Calculated properties

TiMo$_3$ (space group Cmmm) by SevenNet-l3i5 (machine-learned potential) -> formation energy -0.08 eV/atom
TaSe$_4$ (space group P4/mcc) by DFT (PBEsol) -> elastic constant C33 139.1 GPa, elastic constant C44 26.55 GPa, Poisson's ratio (Hill average) 0.227, longitudinal speed of sound in a polycrystal 3.742 km/s, transverse speed of sound in a polycrystal 2.225 km/s, elastic Debye temperature 261.2 K
GaAl$_2$PAs$_2$ (space group P3m1) by PET-OMAD-S (machine-learned potential) -> formation energy -0.43 eV/atom
Mn$_3$AlC (space group Pm$\bar{3}$m), moments aligned ferromagnetically by WC -> density of states within about 0.4 eV of the Fermi level 0.833 states/eV per atom, spin polarisation near the Fermi level -25.81 %, largest spin moment on one atom 1.236 μB; vs lab value: Mn3AlC (perovskite type, Pm-3m): ordered moment = 1.25 μB (for Mn)